Computed values

| compound | symmetry | case | functional | remark | result | observed |
|---|---|---|---|---|---|---|
| WSiC2 | P6_3mc | - | GGA-PBE | - | average DOS within approximately ±0.2 eV of the Fermi level 0.475 states/eV per atom | - |
| fcc Ni | - | - | LDA | - | bulk modulus B 255 GPa | bulk modulus = 180 GPa (fcc, approximate value) |
| GdLa3Cu5As8 | Amm2 | - | PBE+U | - | ΔEf -0.80 eV per atom | - |
| CdSnS3 | R32 | - | SevenNet-0 (machine-learned potential) | - | V/N 22.9 Å³/atom | - |
| Cr9FeB6 | I4/m | - | GGA-PBE | - | V/N 9.1 Å³/atom | - |
| CrTe2 | - | sheet, +1.6% uniaxial strain along a shortest lattice vector, other dimensions held | GGA-PBE | - | WF 5.09 eV | - |
| PbSe | F-43m | - | rev-vdW-DF2 | - | theoretical density 5.923 g/cm^3; avg. NN distance rNN 2.965 angstrom; unit-cell parameter a 6.846 angstrom; shortest interatomic distance involving Pb 2.965 angstrom | PbSe (clausthalite, Fm-3m): density = 8.269 g/cm³ (X-ray) |
| α-Zr | P63/mmc | +1% uniaxial strain along [0001] | GGA-PBE | - | average transverse strain -0.327 % | - |
| CaSrSn2O6 | Fm-3m | - | MACE-MPA-0 (machine-learned potential) | without LO-TO splitting | maximum zone-center phonon frequency (no LO-TO splitting) 799 1/cm | - |
| CdHgSbF | P-6m2 | at the lattice parameters of CdHgAsF | PBE+D3(BJ) | - | avg. NN distance rNN 2.569 angstrom; average Sb-site bond length (5 nearest neighbors) 2.628 angstrom | - |
| Se | P3121 | +2% biaxial strain in the (0001) plane | PBE+D3(BJ) | doubtful | orientationally averaged electronic relative permittivity εr,∞ 18.05; isotropically averaged refractive index n(λ → ∞) 4.248 | unstrained Se (P3121): electronic permittivity = 10.6 (along c, crystalline, infrared); unstrained Se (trigonal, P3121): refractive index = 3 (single crystal, at 589 nm, in the basal plane) |
| CuAl2 | I4/mmm | - | r²SCAN | - | unit-cell parameter a 2.744 angstrom; unit-cell edge length c 11.30 angstrom; theoretical density 4.587 g/cm^3; avg. NN distance rNN 2.611 angstrom; minimum distance from Al to its nearest neighbors 2.611 angstrom; longest Al bond length in the first coordination shell 2.900 angstrom | a = 4.06, c = 5.8 Å (θ' (tetragonal), precipitate in Al alloy matrix); CuAl2 (khatyrkite, I4/mcm): density = 4.42 g/cm³ (calculated from X-ray cell, natural crystal with minor Zn) |